- bare W(110) slab, reaction HfCp(NMe2)3 → C11H22HfN3* + H* (by C-H scission; HfCp(NMe2)3 = (cyclopentadienyl)tris(dimethylamido)hafnium) at a full inhibitor layer of benzaldehyde (bound by benzaldehyde → C7H5O* + ½ H2; 2.0 per nm²), 1.48 nm² cell: optB88-vdW//r2SCAN+rVV10 (remark: not checked against measurements; a product has no bond to the surface, and might desorb) reaction energy to the adsorbed products, relative to the separated reactants -0.61 eV
- SiGe (F-43m) with Al on 3.7% of the Ge sites (8.7×10²⁰ cm⁻³), ordered alloy, periodic array of neutral dopants, at the undoped r2SCAN lattice, no spin-orbit coupling: TASK on r2SCAN geometries (remark: not checked against measurements) penetration of the Fermi level into the valence band of the impurity-free host with as many holes in a uniform negative background 0.364 eV
- amorphous phase of Ta2O5, reaction Ta-O + H2O → Ta-OH + H-O of one molecule with one Ta-O bond, mean over 3 typical bonds: PBE0-D3(BJ) on r2SCAN+rVV10 geometries (remark: the same calculation in r2SCAN+rVV10 missed its lab check on reaction energies; a learned potential made the glass; the search is unsure in glasses with a metal; at some sites the attacked bond doesn't fully break) energy of the product minus that of the free molecule plus the empty glass 0.21 eV
- Σ3 (110) twist grain boundary in diamond-cubic Ge: DFT-PBEsol (remark: not checked against measurements) interfacial work of separation 1.67 J/m²
- Ru(0001) (clean surface), surface Ru atom (bonded to 9 Ru, and to O of the adsorbate; level with the adsorbate-free surface's top heavy atom; one of 2 alike) beside intact adsorbed CF3COOH, coverage 0.99 per nm²: r2SCAN ΔSCF on r2SCAN+rVV10 geometries (remark: its lab check passed, but had no case like this) Fermi-referenced Ru 3d5/2 XPS binding energy calibrated to a single measured peak 279.80 eV, Ru 3d5/2 relative binding energy (substrate line set to zero) -0.19 eV, Ru 3d5/2 BE shift from the substrate line (initial-state part only) -0.14 eV, ΔBE_final(Ru 3d5/2) vs. substrate peak -0.05 eV
- the reaction CCHCHC* → 2 CHC* on Al/Ir-terminated IrAl(110): harmonic transition-state theory on RPBE//rev-vdW-DF2 log10 of the forward rate constant in s⁻¹ at 200 °C -5.9, log10 of the forward rate constant in s⁻¹ at 300 °C -2.4, log10 of the forward rate constant in s⁻¹ at 400 °C 0.0, log10 of the site-normalized backward rate constant in s⁻¹ at unit coverages, 300 °C 2.9
- wurtzite CoO(0001) with 5.7 bridging OH per nm² (a model of cobalt's native oxide) versus amorphous SiO2 with 4.1 OH per nm², initial uptake of tetraisopropoxohafnium with no inhibitor, precursor at 10 Pa: transition-state theory on rev-vdW-DF2//r2SCAN+rVV10 (no better than guessing on published processes) (remark: this method missed its lab check on sticking probabilities; first steps on ideal surfaces, not a film's selectivity; one patch of a glass that a learned potential made; the slab has a lower form; this approach missed its lab check on selectivity; this method nearly closes the oxide's gap; uptake on oxidised Co may be too high) log₁₀ of the uptake selectivity ratio, oxidized Co over SiO2, at 150 °C 0.0, log₁₀ of the uptake selectivity ratio, oxidized Co over SiO2, at 250 °C 0.0, log₁₀ of the uptake selectivity ratio, oxidized Co over SiO2, at 350 °C 0.2
- InGaZnO4 (IGZO) (P2/m), Ga-site Fe, Ga and Zn ordered in rows, charge +1, spin 2, about Cs symmetry, nucleus: O with 1 Fe at 1.89 Å, 1 Ga at 1.92 Å and 1 Zn at 2.02 Å, 1.89 Å from the atom with the most spin, mean of 2 alike: DFT-HSE06 Np↑ − Np↓ in the atom's PAW sphere 0.100 electrons
- asymmetric 46.4° grain boundary (12 -11 5)/(16 -3 -5) (Σ29) in bcc Mo: RPBE (remark: not checked against measurements) grain-boundary energy γGB 1.95 J/m²
- PtAl (P213), free-standing 2.93 nm thick (100) film, 24 atomic layers, both faces Al/Pt-terminated and cut 0.92 Å above the next Al/Pt layer, 300 K, current along the more conductive in-plane <100> axis: RPBE on rescaled r2SCAN geometries (remark: not checked against measurements) conductance per unit width in the ballistic limit (Fermi energy shifted by -0.2 eV) 12.1 G₀/nm, conductance per unit width in the ballistic limit (Fermi energy shifted by -0.1 eV) 9.08 G₀/nm, conductance per unit width in the ballistic limit (Fermi energy shifted by +0.1 eV) 7.36 G₀/nm, conductance per unit width in the ballistic limit (Fermi energy shifted by +0.2 eV) 8.27 G₀/nm
- surface reaction C2H5* + O* ⟶ C2H4* + OH* on the Pt(111) slab: RPBE//rev-vdW-DF2 activation energy relative to the separately adsorbed reactants 1.38 eV
- gaseous NbO(NH2)2, name: diamidooxoniobium: binary-encounter-Bethe (BEB) theory on Hartree-Fock orbitals with an ωB97M-V threshold (remark: not checked against measurements; Hartree-Fock's electronic state may differ from DFT's) total electron-impact ionization cross section at 8 eV 0.0839 Å², total electron-impact ionization cross section at 10 eV 0.340 Å², total electron-impact ionization cross section at 12 eV 0.698 Å², total electron-impact ionization cross section at 15 eV 1.83 Å², total electron-impact ionization cross section at 20 eV 4.08 Å², total electron-impact ionization cross section at 30 eV 7.28 Å²
- aqueous silicon nitride etch step in which water breaks the Si-N bond of the model cluster Si(NH2)2F-NHSiH3 with the help of F⁻, 3 further explicit waters, etchant at 1 mol/L, associative path: ωB97M-V/SMD//B3LYP-D4 (remark: this method missed its lab check; probably overstates the barrier, as another protonated group would leave first; ωB97M-V's Si-N barriers are far below those from measured etch rates) contribution of the gas-phase electronic energy to Δ‡G at T = 25 °C 94.9 kJ mol⁻¹, continuum solvation contribution to ΔG‡ at 25 °C -15.3 kJ mol⁻¹, zero-point energy contribution to the Gibbs free energy of activation at 25 °C -10.6 kJ mol⁻¹, thermal enthalpy contribution to ΔG‡ at 25 °C -2.0 kJ mol⁻¹, −TΔS‡ at 25 °C 2.3 kJ mol⁻¹
- electron-attachment-induced fragmentation of vapor-phase MgI2 into MgI⁻ and neutral I: PBE0-D3(BJ)//ωB97X-D3(BJ) (remark: not checked against measurements) reaction threshold energy from thermochemistry at 0 K 1.63 eV
- parallel bilayer of CdI2-type PbCl2 on InSe sliding from AbbA BcA to AbbA CaB stacking, sites lettered from the bottom, anions in capitals, strained to a common lattice: r2SCAN+rVV10 (remark: not checked against measurements) a 4.071 Å, biaxial strain ε applied to the InSe layer 1.64 %, biaxial strain of the CdI2-type PbCl2 layer -5.37 %, change in the vacuum-to-vacuum electric potential difference, top minus bottom -59.9 mV, switchable 2D sheet polarization (half the size of the change in dipole per area normal to the plane) 0.265 pC/m, interlayer binding energy (in AbbA CaB stacking) 12.38 meV/Å²
- WN (tungsten mononitride) (Pm-3m): DFT-r2SCAN formation energy from the elements -0.48 eV/atom; vs lab value: WN (δ, WC-type, P-6m2): formation enthalpy = -24.5 kJ/mol (298 K)
- clean α-Al2O3(0001) surface, C atom (bonded to 2 H, N and C; one of 4 alike) of intact adsorbed SiH2(NEt2)2, coverage 0.73 per nm²: HSE06 ΔSCF on r2SCAN+rVV10 geometries (remark: its lab check passed, but had no case like this; partly dissociated, with a bond stretched by over 18%) C 1s binding energy (referenced to the vacuum level of the adsorbate-free surface, calibrated to one measured line) 290.60 eV
- gas-phase dissociative ionization e⁻ + GaCl(OEt) → GaCl + OEt⁺ (rearranged) + 2 e⁻: PBE0-D3(BJ)//ωB97X-D3(BJ) (remark: not checked against measurements) reaction threshold energy from thermochemistry at 0 K 7.79 eV
- Mg substituting for Zn at the 180° domain wall on (21-30) in wurtzite ZnO, an IDB* with a kink every 2½ cells, whose step moves those kinks, charge 0, one defect per 89 Å² of wall: r2SCAN+rVV10 d_min(Mg) at the lowest-energy domain-wall site 1.94 Å, q_Bader(Mg) at the most stable domain-wall site 1.74 e, shortest Mg bond length in the preferred domain 1.96 Å, Bader charge of Mg in its preferred domain 1.74 e
- Ca-doped rock-salt MgO (2 Ca replacing Mg in 16 formula units), one quasi-random cell, stress-free, space group Fmmm, pseudocubic axes a ≤ b ≤ c: DFT (LDA) (remark: the same calculation in r2SCAN+rVV10 missed its lab check) soft-mode frequency along the a axis 321 cm⁻¹, soft-mode frequency along the b axis 321 cm⁻¹, polar soft-mode frequency ωSM along c 265 cm⁻¹, soft-mode fraction of the ionic dielectric constant along a 0.12, soft-mode fraction of the ionic dielectric constant along b 0.12, soft-mode fraction of the ionic dielectric tensor component ε_ion,cc 0.11
- NiAl (Pm-3m), Zr on Ni's site: DFT-PBEsol (remark: not checked against measurements; may not be converged with the cell's size) formation energy relative to the most stable Zr site in the extreme Ni-rich limit, where a native defect has zero formation energy 2.86 eV, formation energy relative to the most stable Zr site in the extreme Al-rich limit, where a native defect has zero formation energy 0.87 eV, relative formation energy of Zr (most stable site = 0) at chemical potentials midway between the two limits 1.87 eV
- gas-phase ion-pair formation e⁻ + SeHPh → SePh⁺ + H⁻ + e⁻: r2SCAN-D4//ωB97X-D3(BJ) (remark: not checked against measurements) reaction threshold energy from thermochemistry at 0 K 10.41 eV
- the reaction Ru(CH3C(O)CC(CH3)O)* → Ru* + CH3C(O)CC(CH3)O* on Al-terminated RuAl(100): r2SCAN+rVV10//rev-vdW-DF2 (remark: the same calculation in rev-vdW-DF2 missed its lab check) intrinsic activation energy of the surface step, from the adsorbed reactant 0.85 eV
- dissociative electron attachment to gas-phase InBr yielding Br⁻ and In: r2SCAN-D4//ωB97X-D3(BJ) (remark: not checked against measurements) reaction threshold energy from thermochemistry at 0 K 0.61 eV
- hydroxylated monoclinic ZrO2(-111) with 4.5 bridging OH nm⁻², reaction Ru(tmm)(CO)3 → Ru(tmm)(CO)2* + CO (Ru(tmm)(CO)3 = tricarbonyl(trimethylenemethane)ruthenium) at a full inhibitor layer of bis(dimethylamino)dimethylsilane (bound by SiMe2(NMe2)2 + H* → SiC4H12N* + C2H7N; 2.3 per nm²), 1.33 nm² cell, gas at 10 Pa: transition-state theory on r2SCAN+rVV10 (remark: not checked against measurements; from a constrained structure, not a true saddle; the final products' energy is unknown; the reference layer relaxed to a lower form; with estimated vibrations) lg(r_net / s⁻¹) per site, competing pathways excluded, T = 150 °C -66.8, lg(r_net / s⁻¹) per site, competing pathways excluded, T = 250 °C -54.2, lg(r_net / s⁻¹) per site, competing pathways excluded, T = 350 °C -45.6
- hydrogenated amorphous SiC with 42 atomic percent hydrogen (simulated as Si40C44H60), reaction Si-H + HF → Si-F + H2 of one molecule with one Si-H bond, at one 1.49 Å bond picked as typical, with the attacked Si bonded to 2 H and 2 C, and the leaving H to 1 Si: r2SCAN+rVV10 (remark: barely checked against measurements; the glass is a bond-switching model; probably about 0.2 eV too low, to judge by coupled cluster on molecules) energy of the transition state with respect to the separated reactants (free molecule and glass) 1.27 eV, activation barrier ΔE‡ referenced to the molecule's most stable precursor state at the bond 1.70 eV
- a-InGaZnO (In:Ga:Zn = 2:1:2), In atom (neighbours O at 2.14, 2.16, 2.16, 2.23 and 2.27 Å; H at 1.92 Å; nearest metal Zn at 3.08 Å; 1.92 Å from the defect) at an O vacancy holding one H (charge -1; as H on metal; the missing O was bonded to 2 In and 2 Zn; nearest metals Zn at 2.0 Å, In at 2.1 Å, In at 2.3 Å, Zn at 2.4 Å and Ga at 2.7 Å): HSE06 on r2SCAN geometries (remark: such values missed their lab check, which had only other elements; a learned potential made the glass; it may ionize in a larger cell; metals trap two of the electrons, and in HSE06 such forms are almost never as stable as charge +1) ¹¹⁵In nuclear quadrupole coupling constant (C_Q) 192 MHz, electric-field-gradient (EFG) asymmetry η 0.85
- amorphous phase of Ta3N5, reaction Ta-N + H2O → Ta-OH + H-N of one molecule with one Ta-N bond, at one 2.06 Å bond picked for a low transition state, with the attacked Ta bonded to 6 N, and the leaving N to 3 Ta at angles of 103° and 119° to the bond, in the product: r2SCAN+rVV10 (remark: a learned potential made the glass; other bonds change too; the attacked bond doesn't fully break) Ta–N distance (attacked atom to leaving atom) 2.34 Å, Ta(attacked)–O(molecule) distance 2.14 Å, d(O_molecule–H_transferred) 2.20 Å, interatomic distance between the departing N and the migrating H 1.03 Å
- bare a-HfO2 surface, surface Hf atom (bonded to 5 O; 0.8 Å below the surface's top heavy atom): PBEsol ΔSCF on r2SCAN+rVV10 geometries (remark: its lab check passed, but had no case like this; one small patch, and a learned potential made the glass; its calibration, in a metal, may not carry over; less sure for a transition metal in a compound) Hf 4f7/2 binding energy (referenced to the vacuum level, calibrated to one measured line) 21.03 eV
- SiO2(101) surface (α-cristobalite) bearing 4.9 OH/nm² as single silanols, reaction Hf-O-H* + Hf(NMe2)4 → Hf-O-Hf(NMe2)3* + HNMe2 (next cycle's ligand exchange; following O-H* + HfCl4 → O-HfCl3* + HCl and then O-HfCl3* + H2O → O-HfCl2(OH)* + HCl and then O-HfCl2(OH)* + H2O → O-HfCl(OH)2* + HCl and then O-HfCl(OH)2* + H2O → O-Hf(OH)3* + HCl; the grafted Hf is bonded to one O and one OH of the surface), 1.63 nm² cell: rev-vdW-DF2//r2SCAN+rVV10 (remark: r2SCAN+rVV10 missed its lab check on barriers; a lower path may exist; other bonds change too) transition-state energy relative to the adsorbed state 0.23 eV, saddle-point energy relative to the separated reactants -1.60 eV, reverse activation barrier measured from the adsorbed final state 1.04 eV, overall energy barrier including desorption (largest rise from any state to a later one) 1.28 eV
- a-InGaZnO (In:Ga:Zn = 1:3:2), Ga atom (neighbours O at 1.81, 1.87, 1.88 and 1.88 Å; nearest metal Zn at 2.89 Å; 3.08 Å from the defect) at interstitial H (charge 0; as H on metal; nearest metals Zn at 1.9 Å, In at 2.2 Å, Ga at 2.2 Å, Ga at 3.1 Å and Ga at 3.3 Å): DFT-r2SCAN (remark: a learned potential made the glass; the structure isn't a minimum in HSE06; this form is never the stable one in HSE06) s-like net spin within the atom's PAW radius -0.001 electrons, np↑ − np↓ within the atomic PAW sphere -0.003 electrons, net spin of d character in the atom's projector augmented-wave sphere 0.003 electrons
- Sn-doped SiGe (F-43m, 6.25% of Ge sites substituted, 1.5×10²¹ cm⁻³), ordered alloy, periodic array of neutral dopants, at the undoped r2SCAN lattice, no spin-orbit coupling: TASK on r2SCAN geometries (remark: not checked against measurements) energy separation of the L valley from the lowest conduction band minimum in the undoped crystal 0.541 eV, Δ(EL − Ec) of the L conduction valley on doping 0.053 eV